Simulation summary

Q: What does PBEsol give for O interstitial at the asymmetric 86° (8 9̄ 1 5)/(4 3̄ 1̄ 1̄5) grain boundary in hcp Ru (stability rank 58 (of 143 sites, from the most stable down) by ML interatomic potential, 0.97 solute atoms per nm² of area) (remark: not checked against measurements)?
A: The segregation energy from its most stable site in bulk Ru (negative if bound) is -1.32 eV.

Q: What does transition-state theory on r2SCAN+rVV10 give for the reaction O-H* + Mo(MeCp)(CO)2(NO) → O-Mo(CO)2(NO)* + MeCpH (Mo(MeCp)(CO)2(NO) = dicarbonyl(methylcyclopentadienyl)(nitrosyl)molybdenum) on Cu₂O(100) surface bearing 5.6 bridging OH groups per nm², representing the native oxide of copper (supercell area 1.43 nm², p_gas = 10 Pa) (remark: this method missed its lab check on sticking probabilities)?
A: The log10 of the net rate per site in s⁻¹, ignoring competing reactions (150 °C) is -3.9, the log10 of the net rate per site in s⁻¹, ignoring competing reactions (250 °C) is -3.5, the log10 of the net rate per site in s⁻¹, ignoring competing reactions (350 °C) is -3.2 and the log10 of the net rate per site in s⁻¹, ignoring competing reactions (450 °C) is -3.0.

Q: What does HSE06 on r2SCAN+rVV10 geometries give for antipolar orthorhombic ZrO₂ (space group Pbca) in which gadolinium and scandium substitute for 3.12% and 3.12% of the cations, respectively, and 1.56% of the oxygen sites are left empty to compensate (stress-free, Zr₃₀GdScO₆₃ SQS supercell, one configuration) (remark: not checked against measurements; 4f levels left out)?
A: The highest filled level relative to the polar Pca21 phase's (aligned at the anions) is -0.08 eV and the lowest empty level relative to the polar Pca21 phase's (aligned at the anions) is -0.12 eV.

Task: estimate the HSE06 on r2SCAN geometries result for an O atom (bonded to 3 In; 3.41 Å from the defect) at an O vacancy (charge +2; the missing O was bonded to 3 In and 1 Ga; nearest metals Ga at 1.9 Å, In at 2.3 Å, In at 2.5 Å, In at 2.5 Å and In at 3.4 Å) in amorphous In-Ga-O with In:Ga = 3:1 (remark: such values missed their lab check; a learned potential made the glass; includes a lasting rearrangement of the glass).
Answer: quadrupole coupling C_Q of ¹⁷O 6.46 MHz

Task: estimate the r2SCAN on HSE06 geometries result for the Hᵢ-Oᵢ complex in zinc-blende Si₀.₅Ge₀.₅ (an ordered alloy, charge 0, spin 1/2, about Cs symmetry, nucleus: Ge with 3 Si at 2.38 to 2.39 Å and 1 O at 2.60 Å, with the most spin) (remark: this charge is never the stable one).
Answer: net spin on the atom (in its Voronoi cell) 0.428 electrons

Q: What does r2SCAN on r2SCAN+rVV10 geometries give for a C atom (in a molecule with no bond to the surface; bonded to H and 2 C) of intact adsorbed 2,2,6,6-tetramethyl-3,5-heptanedione (enol) on α-cristobalite SiO₂(101) slab with single (Q3) silanols at a coverage of 4.9 nm⁻² (coverage = 0.61/nm2)?
A: The Bader charge of C (ground state) is 0.09 e, the Bader charge of C (with the core hole, counting its charge) is -1.28 e and the adsorbate's gain of Bader electrons with the core hole (which overstates the charge transfer) is 0.06.

Task: estimate the PBE0-D3(BJ) result for the gas-phase reaction SnI4 + H2O → SnI3(OH) + HI.
Answer: magnitude of the transition state's imaginary frequency 414 cm-1, O-H distance in the transition state (breaking bond) 1.223 Å, Sn-I distance in the transition state (breaking bond) 3.885 Å, I-H distance in the transition state (forming bond) 1.872 Å and Sn-O distance in the transition state (forming bond) 2.045 Å

Task: estimate the PBEsol result for an amorphous HfO₂ layer between (110)-oriented tungsten electrodes with an added O coverage of 6.2 nm⁻² (at interface 2) (remark: one small model of the interface; the same calculation in HSE06 failed its lab check on electron barriers).
Answer: hole barrier from the Fermi level to the oxide's VBM 3.10 eV

Q: What does ωB97M-V//ωB97X-D3(BJ) give for dissociative electron ionisation of an isolated Si₂HCl₅ molecule giving neutral SiCl₃SiHCl, Cl⁺ and 2 outgoing electrons (parent molecule: pentachlorodisilane) (remark: not checked against measurements)?
A: The thermochemical threshold energy at 0 K is 17.63 eV.

Q: What does r2SCAN-D4//ωB97X-D3(BJ) give for electron attachment to an isolated PCl₂(NCO) molecule with dissociation into neutral PCl₂ and the NCO⁻ anion (remark: not checked against measurements)?
A: The thermochemical threshold energy at 0 K is 0.06 eV.

Task: estimate the HSE06 result for the Al_Si-N_Si complex in diamond cubic Si [Fd3̄m] (charge -1, spin 1/2, about Cs symmetry, nucleus: Si with 4 Si at 2.35 to 2.36 Å, 5.84 Å from the atom with the most spin, mean of 2 alike) (remark: the isotropic part lacks core polarization).
Answer: isotropic ²⁹Si hyperfine coupling a -19.7 MHz and axial ²⁹Si hyperfine coupling b (A∥ = a + 2b) -1.96 MHz

Task: estimate the PBEsol on r2SCAN geometries result for an extra La atom in amorphous Si2N2O (Fermi level at mid-gap) (remark: not checked against measurements; a learned potential made the glass; the guest binds to a flaw of the glass in some cells).
Answer: most stable charge state 1 e

Q: What does ωB97M-V//ωB97X-D3(BJ) give for the gas-phase dissociative electron attachment e⁻ + IrCp(C2H4)(CO) → Ir(C2H4)(CO) + Cp⁻ (remark: not checked against measurements)?
A: The thermochemical threshold energy at 0 K is 2.30 eV.

Task: estimate the optB86b-vdW on r2SCAN geometries result for dissolved Rh in NiAl [Pm-3m] (rich limits set by the pure elements or spontaneous vacancies, ignoring other compounds) (remark: the same calculation in r2SCAN missed its lab check; this route is in doubt).
Answer: equilibrium activation energy of diffusion by Al vacancies, from its most stable site (Ni-rich) 3.02 eV and equilibrium activation energy of diffusion by Al vacancies, from its most stable site (Al-rich) 6.21 eV

Q: What does PBE0-D3(BJ) on r2SCAN+rVV10 geometries give for the reaction Si-O + NH3 → Si-NH2 + H-O of one molecule with one Si-O bond in amorphous SiOCN network in which 11% of the atoms are hydrogen (simulation cell Si₄₀O₄₀N₁₈C₁₀H₁₄) (one typical bond, r = 1.64 Å, θ(Si–O–Si) = 114°, nearest neighbors of attacked Si: 4 O, of leaving O: 2 Si) (remark: the glass is a bond-switching model)?
A: The calculated gap of the cell at Γ (before the molecule comes) is 6.67 eV, the calculated gap of the cell at Γ (with the molecule beside it, before it reacts) is 6.64 eV and the calculated gap of the cell at Γ (in the product) is 6.65 eV.

Q: What does harmonic transition-state theory on RPBE//rev-vdW-DF2 give for AlH(CH₃)Cl* → Al(CH₃)Cl* + H* on Al/Sc-terminated Al₃Sc(111)?
A: The log10 of the forward rate constant in s⁻¹ (200 °C) is 12.7, the log10 of the forward rate constant in s⁻¹ (300 °C) is 12.8, the log10 of the forward rate constant in s⁻¹ (400 °C) is 12.8, the log10 of the backward rate constant in s⁻¹ (300 °C, per site at unit coverages) is 9.0 and the log10 of the reaction probability per collision from the gas (300 °C) is 0.0.

Q: What does PBEsol give for anatase TiO2 ((101) film at -1% biaxial strain, space group C2/m) (remark: not checked against measurements)?
A: The lowest zone-center optical phonon (24-atom cell, no LO-TO splitting) is 62 cm-1 and the highest zone-center optical phonon (24-atom cell, no LO-TO splitting) is 818 cm-1.

Q: What does PBEsol give for the C–vacancy pair moving on the O sublattice in orthorhombic HfO₂ [Pca2₁] (path: the lowest for long-range travel along one line, charge 0) (remark: a rival form or path lies close; not checked against measurements)?
A: The migration volume (positive if pressure raises the barrier) is 4.6 Å³, the slope of the migration barrier with tensile biaxial strain in the (001) plane is -193 meV/% and the slope of the migration barrier with tensile strain under uniaxial stress along [100] is -75 meV/%.

Task: estimate the ωB97X-D3(BJ) result for gaseous MgH(NEtMe)⁻ (doublet, anion of: (ethylmethylamido)hydridomagnesium).
Answer: Hirshfeld charge on the Mg atom -0.10 e, Hirshfeld charge on the lone H on the central Mg -0.32 e, Hirshfeld charge on the ethylmethylamido ligand -0.58 e, Hirshfeld spin population on the Mg atom 0.84, Hirshfeld spin population on the lone H on the central Mg 0.06 and Hirshfeld spin population on the ethylmethylamido ligand 0.10

Q: What does PBE0-D3(BJ)//ωB97X-D3(BJ) give for dissociative ionization of gas-phase IrH₂F by electron impact to give IrH₂⁺ + F + 2e⁻ (remark: not checked against measurements)?
A: The thermochemical threshold energy at 0 K is 12.70 eV.

Task: estimate the optB88-vdW//r2SCAN+rVV10 result for the reaction Hf(NMe2)4 → Hf(NMe2)3* + NMe2* (Hf(NMe2)4 = tetrakis(dimethylamido)hafnium) at a full inhibitor layer of ethanethiol (bound by EtSH → C2H5S* + ½ H2; 6.1 per nm²), less one molecule per cell, on bare (110) face of tungsten (A = 1.48 nm² per cell) (remark: not checked against measurements; an unconfirmed saddle).
Answer: transition-state energy (relative to the separated reactants) 1.40 eV, activation barrier (from the adsorbed state) 2.12 eV and shift of the transition-state energy by the inhibitor (inhibited less uninhibited surface, each at its best site) 4.36 eV

Q: What does r2SCAN give for N on C's site next to a vacancy of C in 4H-SiC [P63mc] (4H polytype, charge +1, on the C site with 4 Si at 1.89 Å and the C site with 4 Si at 1.88 to 1.90 Å, atom: N with 4 Si at 1.88 to 1.90 Å, part of the defect)?
A: The Bader charge of N (ground state) is -2.32 e.

Q: What does ωB97M-V//ωB97X-D3(BJ) give for the breakup of a free As(NH₂) molecule into atomic arsenic and NH₂⁻ on electron capture (remark: not checked against measurements; a ground state's spin is unsure)?
A: The thermochemical threshold energy at 0 K is 1.97 eV.

Task: estimate the scalar-relativistic CCSD(T) result for a pair of neutral Be and Rb atoms in vacuum (lowest electronic state found, relative to the separated-atom limit) (remark: not checked against measurements).
Answer: interaction energy (0.8 Å apart) 95.18 eV, interaction energy (0.9 Å apart) 65.00 eV, interaction energy (1 Å apart) 44.57 eV, interaction energy (1.1 Å apart) 30.73 eV, interaction energy (1.2 Å apart) 21.47 eV and interaction energy (1.3 Å apart) 15.33 eV

Task: estimate the PBEsol on rescaled r2SCAN geometries result for the Si-C pair (Si on Cu's site and interstitial C) in Cu [Fm-3m] (108-site supercell) (remark: not checked against measurements; only an order of magnitude, with no vibrational entropy).
Answer: log10 of the equilibrium pairing constant (the pairs' concentration over the product of the lone atoms', all per host atom, in dilute solution at 100 °C) 1.9 and log10 of the equilibrium pairing constant (the pairs' concentration over the product of the lone atoms', all per host atom, in dilute solution at 400 °C) 1.7

Task: estimate the scalar-relativistic r2SCAN result for a pair of neutral K and Co atoms in vacuum (lowest unrestricted SCF solution located).
Answer: net number of unpaired spins (1.1 Å apart) 0.00, net number of unpaired spins (1.2 Å apart) 0.00, net number of unpaired spins (1.3 Å apart) 0.00, net number of unpaired spins (1.4 Å apart) 0.00, net number of unpaired spins (1.5 Å apart) 0.00 and net number of unpaired spins (1.6 Å apart) 2

Q: What does r2SCAN give for Cr_Ga substitutional defect at a 30° Shockley partial with As core in cubic GaAs [F4̄3m] (Burgers vector 1/6⟨112⟩, line along ⟨110⟩, glide plane (111), core structure: glide set, with its core atoms paired along the line, one defect per 16.0 Å of line) (remark: not checked against measurements)?
A: The transition level above the bulk valence band (+1/0, in the bulk) is 0.17 eV and the transition level above the bulk valence band (0/-1, in the bulk) is 0.65 eV.

Task: estimate the optB86b-vdW on r2SCAN geometries result for W migration by the vacancy mechanism in Ta2AlC [P63/mmc] (on Al's site, paired with a vacancy of Al) (remark: the same calculation in r2SCAN missed its lab check; diffusion in real samples may be far faster).
Answer: activation energy of diffusion with equilibrium vacancies (against bulk Al) 4.29 eV

Task: estimate the rev-vdW-DF2 result for Mo(110) with adsorbed CH₃C(C)(CH₃)NH₂.
Answer: shortest bond from adsorbate C to surface Mo 2.09 Å, shortest bond from adsorbate N to surface Mo 2.30 Å, longest C-C bond length within the adsorbate 1.54 Å and C-N bond length within the adsorbate 1.52 Å

Q: What does transition-state theory on r2SCAN+rVV10 give for a single P adatom on Ir(111) (remark: this method missed its lab check on barriers)?
A: The rate per path of hopping in the easiest direction (25 °C) is 2600 s⁻¹, the rate per path of hopping in the easiest direction (100 °C) is 190000 s⁻¹, the rate per path of hopping in the easiest direction (250 °C) is 2.7e+07 s⁻¹ and the rate per path of hopping in the easiest direction (400 °C) is 4.1e+08 s⁻¹.

Task: estimate the r2SCAN ΔSCF on HSE06 geometries result for a Si atom (bonded to 4 C at 1.83 to 1.90 Å; 1.8 Å from the defect's centre; 1.4 Å into the 4H-SiC from the interface at the C face (000-1) of 4H-SiC) at a C dangling bond (backed by three Si) (charge 0; spin moment 1 μB; 1.0 Å into the 4H-SiC from the interface at the C face (000-1) of 4H-SiC) in a stack of SiO2 on the polar faces of 4H-SiC (model 4) (remark: atoms' shifts narrowly missed their lab check; one small model of the interface; the mean of any spin-split line; the frozen core made Si's shifts 12% too large in test molecules).
Answer: core-level Si 2p binding-energy shift (relative to the mean line inside the 4H-SiC without the defect) -0.18 eV

Task: estimate the ωB97M-V//ωB97X-D3(BJ) result for the EI fragmentation of gaseous Al(NH₂) to Al⁺ (Al(NH₂) + e⁻ → Al⁺ + NH₂ + 2e⁻) (remark: not checked against measurements).
Answer: thermochemical threshold energy at 0 K 10.09 eV